DFT results

| crystal | space group | method | nearest neighbours (Ca–Ca) [Å] | nearest neighbours (Ba–Ca) [Å] | nearest neighbours (Ba–Sr) [Å] | nearest neighbours (Ba–Ba) [Å] | nearest neighbours (Sr–Sr) [Å] |
|---|---|---|---|---|---|---|---|
| Ca2Sr3Ba6 | #12 | r2SCAN | 3.88 | 4.06 | 4.16 | 4.27 | 4.27 |